crystal, space group, system, theory, remark, overall reaction energy per atom removed [eV]
crystalline GaF3, R-3c, etch reaction GaF3(s) + 3 HI(g) → GaI3(g) + 3 HF(g), RPBE//r²SCAN+rVV10, only r2SCAN+rVV10 has a lab check's verdict, -0.55
crystalline InF3, R-3c, etch reaction InF3(s) + 2 CO(g) → InF3(CO)2(g), r²SCAN+rVV10, -, 2.65
α-AlF3(01-12) at its fivefold-coordinated site, -, "reaction Al* + 3 F* + 3 H(Me2amd)(g) → Al vacancy + Al(Me2amd)3(g) + 3 HF(g) (Me2amd = N,N'-dimethylacetamidinate) at a top Al atom (originally bonded to 5 F), 1.92 nm² slab cell", RPBE//r²SCAN+rVV10, r2SCAN+rVV10 missed its lab check on which materials etch, 4.79
bulk MgF2, P42/mnm, etch reaction MgF2(s) + HI(g) → MgFI(g) + HF(g), r²SCAN+rVV10, -, 4.08
bulk In2O3, Ia-3, etch reaction 1/2 In2O3(s) + 3 HCl(g) + TMEDA(g) → InCl3(TMEDA)(g) + 1.5 H2O(g) (TMEDA = tetramethylethylenediamine), ωB97M-V//r²SCAN+rVV10, only r2SCAN+rVV10 has a lab check's verdict; the last uptake includes an O atom's return to its site, -2.15
crystalline NiCl2, R-3m, etch reaction NiCl2(s) + Hacac(g) → NiCl(acac)(g) + HCl(g), r²SCAN+rVV10, -, 2.29
amorphous HfF4 model, -, "reaction Hf* + 4 F* + 3 SiI4(g) → Hf vacancy + HfFI3(g) + 3 SiFI3(g) at a top Hf atom (originally bonded to 6 F), 1.39 nm² slab cell", ωB97M-V//r²SCAN+rVV10, r2SCAN+rVV10 missed its lab check on which materials etch; one site of one small amorphous model, 2.34
crystalline LaF3, P-3c1, etch reaction LaF3(s) + 2 pyridine(g) → LaF3(py)2(g) (py = pyridine), RPBE//r²SCAN+rVV10, only r2SCAN+rVV10 has a lab check's verdict, 1.06